Computed values

According to DFT-HSE06, ZnIn5Te8 in C2 has an electronic density of states near the Fermi level (within about 0.4 eV) of 0.364 states/eV per atom. According to SevenNet-l3i5 (machine-learned potential), CaMn2Bi2 in P21/m (remark: not the ground state) has a V/N of 25.4 Å³ per atom. At the HSE12s level, the (100) surface of GdAlO3 perovskite in Pnma (10.6 Å film) shows a largest atomic spin magnetic moment of 6.960 μB. According to DFT-HSE06, KFeCl4(001) in P21/c (film thickness 9.7 Å) has a surface energy of 0.04 J/m^2. At the r2SCAN-L level, a neutral Sb vacancy defect in Mg3Pd4Sb in R-3m (calculated in a cell of 32 atoms) shows an electronic density of states near the Fermi level (within about 0.4 eV) of 0.383 states/eV per atom. According to DFT-HSE06, P on the Te site in AgHg2GaTe4 in I-42m (1 of 16 replaced) (remark: doubtful: it includes the strain energy of another functional's geometry) has a ΔE_sub of 1.43 eV. At the DFT-r2SCAN level, FeNi6(10-11) in R-3 (film thickness 12.3 Å) shows a mean nearest-neighbor separation of 2.404 angstrom, a slab thickness d between the centres of the outermost atoms of 11.51 angstrom and a closest atom–atom distance of 2.326 angstrom. According to DFT-PBEsol, a (0001) film of Fe7Ni2 (~7 Å thick ({111} of the parent cubic lattice)) has a net magnetic moment μ of 2.19 Bohr magnetons per atom. According to DFT-HSE06, Pd5AuAl6(001) in P2/m (film thickness 6.5 Å) has an electronic density of states near the Fermi level (within about 0.2 eV) of 0.343 states/eV per atom. According to DFT-PBEsol, a (110) film of MgRuGa (about 14 Å thick, with In for the outermost Ga) has an electronic density of states near the Fermi level (within about 0.2 eV) of 0.645 states/eV per atom. According to DFT-HSE06, tetragonal VIr(101) (film thickness 13.1 Å) (remark: doubtful: it includes the strain energy of another functional's geometry) has a surface energy of 2.34 J/m^2. According to r2SCAN+D3(BJ), a neutral Se interstitial in Ca8N4Se in I-4m2 (26-atom cell, from the pure elements) (remark: doubtful: it includes the strain energy of another functional's geometry) has a ΔEf of -3.90 eV. According to HISS, neutral B in an interstitial position in TaMo2RuGe8 in Pm (calculated in a cell of 24 atoms) has an electronic density of states near the Fermi level (within about 0.4 eV) of 0.191 states/eV per atom. At the DFT-r2SCAN level, P on the O site in MgCdZn2O4 in I-4 (1 of 16 replaced) shows a ΔE_sub of 5.13 eV. According to DFT-PBEsol, HfAuAg(110) in P4/mmm (film thickness 7.5 Å) has a work function Φ of 4.46 eV. According to DFT-PBEsol, a neutral N vacancy defect in CuH3NCl in I213 (48-atom supercell, referenced to the pure elements) has a ΔEf of 4.14 eV. At the DFT-HSE06 level, Mg on the In site (site 1 of 3) in In3Ga3B2As8 in Pm (1 of 6 replaced) shows a calculated width of the largest electronic gap close to EF of 0.226 eV and a calculated E_LUMO − E_HOMO of 0.000 eV. According to DFT (LDA), cubic BAs in F-43m (remark: doubtful: it includes the strain energy of another functional's geometry) has an E_f of -0.03 eV atom⁻¹. At the PBEsol+DMFT level, CoIr2Ni3GeSi5 in Pmm2 shows a calculated Eg of 0.00 eV. According to GAM, Zn5SSe3Te(11-20) in R3m (film thickness 8.0 Å) has a CBM depth below vacuum of 3.60 eV. According to DFT-r2SCAN, Ga on the Ag site in chalcopyrite AgAlSe2 in I-42d (1 of 8 replaced) has a ΔE_sub of 1.00 eV. At the DFT-r2SCAN level, Mg on the In site in a sheet of InGaSeTe (1 of 9 replaced) (remark: doubtful) shows a ΔE_sub of 0.09 eV. According to AM05, a neutral Ru antisite on the Zn site in RuCu3Zn4 in P4/mmm (32-atom supercell, referenced to the pure elements) (remark: doubtful: it includes the strain energy of another functional's geometry) has a ΔEf of 1.07 eV. At the DFT-r2SCAN level, neutral N in an interstitial position in Ni8Al in I4/mmm (calculated in a cell of 27 atoms) shows an electronic density of states near the Fermi level (within about 0.4 eV) of 0.955 states/eV per atom, a spin polarization near the Fermi level of -58.21 %, a net magnetic moment of the simulation cell (spin only) of 11.85 μB and a largest atomic spin magnetic moment of 0.627 μB. According to AM05, InGe in P4/mmm (remark: doubtful: it relaxed to a cell whose proportions differ from the given one's by over 8%) has an electronic density of states near the Fermi level (within about 0.4 eV) of 0.469 states/eV per atom and an alloy formation energy referenced to the I4/mmm phases of indium and germanium of 45.57 meV/atom. According to DFT-HSE06, ZrTa2MoC3 in Cm has an electronic density of states near the Fermi level (within about 0.4 eV) of 0.173 states/eV per atom. At the GW (G0W0 from r2SCAN) level, Bi on the Sn site in SnS2 in I-42d (1 of 10 replaced) shows a calculated width of the largest electronic gap close to EF of 1.306 eV and a calculated E_LUMO − E_HOMO of 1.238 eV. When SnS2 (P-3m1) is measured, the band gap is 2.1 eV (n-type). According to PBEsol+DMFT, IrRh5Al8 in P2/m has a calculated Eg of 0.00 eV. At the DFT-HSE06 level, a (001) film of MoCoGe (thickness ≈ 14 Å, indices referred to the ordered cell) shows a calculated Eg of 0.00 eV. According to MGGAC, Tl on the Hg site (2-fold site) in Hg3PI3 in Pm (1 of 12 replaced) has a net magnetic moment of the simulation cell (spin only) of 0.999 μB and a largest atomic spin magnetic moment of 0.251 μB. At the AM05 level, an Au substitutional in gray antimony (Sb) (with 3.12% gold) shows an electronic density of states near the Fermi level (within about 0.4 eV) of 0.309 states/eV per atom. At the HISS level, a sheet of Sn2PtS5Se in Cm (layer count 2) (remark: doubtful) shows a CBM depth below vacuum of 4.49 eV.